Computed values

Within PBE, hafnium at the titanium position in TiNiSi2 (space group Pmn21) (dopant: Hf, 25%) is found to have a cell parameter a of 3.820 Å, a b of 5.585 Å, a c of 5.036 Å, an average bond length at the dopant site (11 nearest neighbors) of 2.796 Å and a change in average atomic volume of 2.456 %.
Within PBE, Zr3ScN4 (space group Pm-3m) is found to have a mean atomic volume of 11.9 Å³/atom.
a (11-20)-oriented MgPbCSe surface (space group R3m) (5.9 Å thin film) was studied in PBE (remark: doubtful: the cells may differ in a second way, such as a distortion that only some of them made, so their differences needn't come from the stated change), where its electron affinity (EA) equals 3.85 eV.
Within SevenNet-l3i5 (machine-learned potential), neutral interstitial lithium in selenium (space group P3121) (27 atoms per supercell, pure elements as reference) (remark: doubtful: it includes the strain energy of another functional's geometry) is found to have a formation enthalpy of -0.93 eV.
Within LDA, a (11-20)-oriented ordered Ga0.6Al0.4P0.6As0.4 surface (space group R3m) (5.8 Å thin film) is found to have an ionization potential (IP) of 5.53 eV.
ordered AlIn0.5Ga0.5O3 (space group R3) was studied in r2SCAN, where its E_f equals -2.58 eV per atom.
As measured, undoped SbSI (paraelectric, Pnma) has an optical gap of 1.95 eV (300 K, optical absorption edge). Mg substituting for Sb in paraelectric SbSI (space group Pnma) (1 in 8) was studied in rev-vdW-DF2, where its calculated max. energy gap near E_F equals 1.552 eV and its calculated occupied-unoccupied gap equals 0.000 eV.
A (110) film of PdAl (about 9 Å thick, with Ca for the outermost Al) was studied in PBE, where its average DOS within approximately ±0.2 eV of the Fermi level equals 0.447 states/eV per atom.
Within r²SCAN+D4, a neutral tellurium monovacancy (site 4 of 5) in ordered Sb2Se0.5Te2.5 (space group P1) (30 atoms per supercell, pure elements as reference) (remark: doubtful: it includes the strain energy of another functional's geometry) is found to have a formation enthalpy of 1.33 eV.
Within r2SCAN, a neutral In-on-Cu antisite in InCuGa2O4 (space group P-6m2) (32-atom cell) is found to have a calculated occupied-unoccupied gap of 0.077 eV.
A freestanding sheet of Bi2SSeTe (space group R3m) (3-layer slab) was studied in PBE+D3 (remark: doubtful), where its electron affinity (EA) equals 5.58 eV.
Within PBEsol, a (100)-oriented ordered Hf0.5Zr0.5O2 surface (space group Cmmm) (10.2 Å thin film) is found to have a surface energy per unit area of 1.22 J/m2.